First-principles data

1. alpha-LaC2, +1% strain applied along the [110] axis: RPBE computed VBM–CBM gap 0.00 eV; vs observed: unstrained LaC2 (tI6 (CaC2 type), I4/mmm): band gap 0 eV (a metal, no gap)